We ran r2SCAN on HSE06 geometries on Va_Ga in GaAs (charge -1, spin 1, about C3v symmetry, nucleus: As with 3 Ga at 2.43 Å, 3.63 Å from the atom with the most spin) (remark: probably depends on the cell's size; rough, as it's sensitive to the k-mesh; the isotropic part lacks core polarization; in a test radical the isotropic part was over 25% off the all-electron value) and found that its ⁷⁵As isotropic hyperfine coupling constant a_iso is 3.15 MHz and its ⁷⁵As dipolar hyperfine coupling A_dip (A∥ = A_iso + 2A_dip) is -1.72 MHz.